First-principles data

We ran transition-state theory on optB88-vdW//r2SCAN+rVV10 on the reaction O-H* + Ru(tmm)(CO)3 → O-Ru(CO)3(tmm·H)* (Ru(tmm)(CO)3 = tricarbonyl(trimethylenemethane)ruthenium) at a full inhibitor layer of (dimethylamino)trimethylsilane (bound by SiMe3(NMe2) + H* → SiC3H9* + C2H7N; 0.7 per nm²) on methylated amorphous SiO<sub>2</sub> with 2.8 × 10¹⁴ Si-CH<sub>3</sub>/cm² and 1.4 × 10¹⁴ OH/cm² (SiOCH model) (1.45 nm² slab cell, gas phase at 10 Pa) (remark: not checked against measurements; one patch of a glass that a learned potential made; the slab may have a lower form; with estimated vibrations) and found that its log k (base 10, k in s⁻¹) for the surface reaction from the adsorbed state at 250 °C is -3.6.